Simulation summary

α-cristobalite SiO2(101) with 4.9 single silanols per nm², loss peak (mostly the O-H stretch of weakly hydrogen-bonded OH bonded to Si; the lower in wavenumber of 2 such) in the infrared difference spectrum (after less before, reacting groups only, field normal to the surface, 20 cm-1 line width) of the step O-HfCl3* + Me2NNH2 → O-HfCl2(NHNMe2)* + HCl (earlier: HfCl4 binds at O-H and loses Cl as HCl), 1.6 nm² cell by r²SCAN+rVV10 (remark: such values missed their lab check in r2SCAN+rVV10; the product may have lower forms) → ν̃_harm 3717 cm-1